{"formula": "(010) triclinic Y17Fe6SbO36 surface", "sg": "P1", "case": "slab: large", "xc": "the study of adsorption in HSE06 (starting from r2SCAN's structures)", "DFT-HSE06 adsorption energy of atomic hydrogen [eV]": -0.83}
{"formula": "(210) orthorhombic MgNiAs surface", "sg": "Pnma", "xc": "the study of adsorption in HSE06 (starting from r2SCAN+rVV10's structures)", "DFT-HSE06 adsorption energy of atomic hydrogen [eV]": -0.24}